crystal	space group	method	lowest ω_opt(Γ) (< 0 if imaginary) [cm^-1]	mean phonon thermal conductivity κph at a temperature of 300 K [W/m-K]	isotropic average of the lattice thermal conductivity tensor at 300 K in the absence of isotopic disorder [W/m-K]
InGa2SbAs2	Cm	DFT-r2SCAN	58.72	17.64	17.80